DFT results

Si(001)-2×1 surface without adsorbates, band of the symmetric C-H stretch of CH3 bonded to Si (one mode per cell) at the reacting site after the step SiH3CH3(g) → SiH2CH3* + H* (at neighbouring atoms of two dimers in one row (bare Si and bare Ge)), 2.4 nm² cell by r2SCAN+rVV10 (remark: the product may have lower forms) → harm. freq. 3007 1/cm, ν_anh (Morse estimate) 2878 1/cm, harmonic frequency with H replaced by D 2158 1/cm
H-covered Ge(001)-2×1, band of the bend of GeH bonded to two Ge (mixed with the bend of H bonded to two Ge; the lower in wavenumber of 2 such; one mode per cell) at the reacting site after the step H* + H* → H2(g) (with both atoms from the first of two neighbouring top atoms that aren't dimerised (GeH-H and GeH-H); each site atom also has an outer H), 2.6 nm² cell by r2SCAN+rVV10 (remark: the product may have lower forms) → harm. freq. 361 1/cm, harmonic frequency with H replaced by D 257 1/cm